First-principles data

[HSE06 hybrid DFT] monoclinic HfO2 (P21/c), interstitial H next to interstitial O, charge 0, spin 1/2, about C1 symmetry, nucleus: Hf with 7 O at 2.03 to 2.26 Å, 2.19 Å from the atom with the most spin (remark: this charge is never the stable one; the isotropic part lacks core polarization): isotropic component of the ¹⁷⁷Hf hyperfine tensor = -13.5 MHz, dipolar ¹⁷⁷Hf hyperfine coupling constant T (A∥ = a_iso + 2T) = -0.67 MHz